First-principles data

Calculations on an Ar interstitial defect (Arᵢ) in TiAlN₂ (space group No. 141) (Ar replaces N and the displaced N goes off-lattice (lowest-energy site), neighbours 3 Al/5 N/3 Ti) with DFT-r2SCAN yield a shortest Ar-Al distance of 2.25 Å, a shortest Ar-N distance of 2.29 Å, a shortest Ar-Ti distance of 2.30 Å and a distance of Ar from the nearest ideal N site (a vacated one) of 0.29 Å.